Simulation summary

PBE gives Li8SrCaB4O12 (P2/m) (+3% shear strain between [001] and [010]) an electron band mass of 0.60 m0.
PBEsol gives the titanium niobium molybdenum sulfide Ti2NbMoS8 (C2/m) (-1% (100) biaxial strain) a N(E) within ~0.4 eV of E_F of 0.478 states/eV per atom, a total energy per atom referenced to zero strain of 1.576 meV/atom and a mean in-plane stress (negative in compression) of -1.171 GPa.
r²SCAN gives orthorhombic tridymite (SiO2) (C2221) an electron band mass of 0.55 m0. Experimentally, SiO2 (amorphous) has an electron mass of 0.5 m_e (film, tunnelling effective mass, thermally grown thin oxide, Fowler-Nordheim tunnelling).
MACE-MPA-0 (machine-learned potential) gives ordered Hg0.8Zn0.2Se (R3m) an average volume per atom of 29.5 Å^3/atom.
PBEsol predicts that WP2 (tungsten diphosphide) (C2/m) (uniaxially strained by +1.5% along [010]) has a maximum distance from P to its first-shell neighbors of 2.760 Å and a mean ε_trans of -0.255 %.
revPBE gives the beryllium palladium fluoride BePdF6 (R-3) (-2.4% (0001) biaxial strain) a directionally averaged hole effective mass (harmonic mean) of 3.305 m0.
SevenNet-l3i5 (machine-learned potential) gives W2MoSi6 (C2/m) (+1.2% uniaxial strain along [001]) a total energy per atom referenced to zero strain of 0.734 meV/atom and a uniaxial tensile stress (negative in compression) of 1.451 GPa.
MACE-MPA-0 (machine-learned potential) gives the lithium scandium hafnium oxide LiScHf2O6 (Pmm2) an enthalpy of formation of -3.27 eV/atom.
PBE gives FeMnC2O6 (R-3) (-1.5% (0001) biaxial strain) a maximum atom-resolved spin moment of 4.168 Bohr magnetons, a total energy per atom referenced to zero strain of 3.369 meV/atom and a mean in-plane stress (negative in compression) of -3.407 GPa.
PBEsol gives the barium tin titanium oxide Ba3SnTi2O9 (Cmm2) an enthalpy of formation of -2.92 eV/atom.
SevenNet-l3i5 (machine-learned potential) predicts that the hafnium molybdenum nitride HfMoN2 (P-3m1) has a modulus of rigidity (Hill average) of 97.66 GPa, an E_Hill of 268.0 GPa, a stiffness matrix element C11 of 441.0 GPa, a stiffness matrix element C12 of 260.7 GPa, a stiffness matrix element C13 of 292.9 GPa and a stiffness matrix element C33 of 633.5 GPa.
PBE gives the scandium yttrium aluminum nitride Sc2YAlN4 (C2/m) a calculated E_gap of 0.38 eV.
PBEsol gives the scandium indium yttrium oxide ScInY2O6 (R3) (-3% (10-10) biaxial strain) an average volume per atom of 12.7 Å^3/atom.
PBE predicts that In3GaTe4 (I422) (+2% biaxial strain in the (001) plane) has a calculated minimum vertical band gap of 0.283 eV.
revPBE predicts that ordered Mg0.625Zn0.375Se0.75Te0.25 (P1) (P1-type order, 54% pairs of dissimilar atoms) (remark: doubtful: it includes the strain energy of another functional's geometry) has an energy relative to the P1 ordering with 58% unlike pairs of 12.88 meV/atom.
PBE gives GaAl5As6 (Pmm2) (+3% biaxial strain in the (001) plane) a maximum distance from As to its first-shell neighbors of 2.521 Å and a strain perpendicular to the (001) plane of -2.878 %.
PBEsol predicts that the strontium lead ruthenium oxide SrPbRu2O6 (I-42m) (+1% (110) biaxial strain) has an average volume per atom of 12.1 Å^3/atom.
PET-OMAD-S (machine-learned potential) predicts that ordered Ba0.5Ca0.5Pd2Bi2 (I4/mmm) has an average volume per atom of 25.4 Å^3/atom.
r²SCAN predicts that ordered Ta0.5Nb2.5CN2 (C2/m) (-0.8% (010) biaxial strain) has a N(E) within ~0.4 eV of E_F of 0.334 states/eV per atom, a total energy per atom referenced to zero strain of 2.694 meV/atom and a mean in-plane stress (negative in compression) of -4.828 GPa.
LDA predicts that MnI2 (manganese diiodide) (C2/m) (+1.6% [010] uniaxial strain, lateral dimensions fixed) (remark: doubtful) has an electron band mass of 1.15 m0.
mBJ gives the magnesium cadmium selenide MgCd2Se3 (P2_1) (uniaxially strained by -0.5% along [010]) a directionally averaged hole effective mass (harmonic mean) of 0.589 m0.
SevenNet-l3i5 (machine-learned potential) predicts that Cr2PI (Pmn21) (-1% uniaxial strain along [001]) (remark: doubtful) has a total energy per atom referenced to zero strain of 0.748 meV/atom and a uniaxial tensile stress (negative in compression) of -1.237 GPa.
PBE+D3(BJ) gives WReS2Se2 (P3m1) an average volume per atom of 18.2 Å^3/atom.
PET-OMat-S (machine-learned potential) predicts that Ti2VMoN2 (Imm2) (+1% uniaxial strain along [010]) has an average volume per atom of 12.1 Å^3/atom.
r²SCAN gives Nb2C (niobium subcarbide) (P-3m1) (-0.5% (0001) biaxial strain) an average volume per atom of 14.0 Å^3/atom.
r2SCAN+D4 gives CdI2 (cadmium(II) iodide) (P4_2/nmc) (remark: doubtful) a directionally averaged hole effective mass (harmonic mean) of 0.755 m0.
HSE06@PBE gives W3MoO12 (P4) (+1.5% biaxial strain in the (001) plane, other dimensions held) a calculated minimum vertical band gap of 1.767 eV.
HSE06@PBE predicts that the magnesium zinc oxide Mg2ZnO3 (Immm) has a calculated E_gap of 4.50 eV.
PBE gives Li6ZnCl8 (Fm-3m) a mass density of 2.360 g cm⁻³, an average nearest-neighbor distance ⟨d_NN⟩ of 2.534 Å, a cell parameter a of 10.32 Å and an average distance from the Zn site to its 6 nearest neighbors of 2.482 Å.
PBE gives YVCo3Si (P6/mmm) a maximum atom-resolved spin moment of 0.000 Bohr magnetons.
rVV10 predicts that InSbSe3 (R3m) (+0.75% biaxial strain in the (0001) plane) has an electron band mass of 0.28 m0.
LDA gives MgAgCu intermetallic (Imma) a mass density of 6.905 g cm⁻³, an average nearest-neighbor distance ⟨d_NN⟩ of 2.631 Å, a cell parameter a of 4.890 Å, a lattice constant b of 5.397 Å, a c of 7.134 Å and an average distance from the Ag site to its 12 nearest neighbors of 2.778 Å.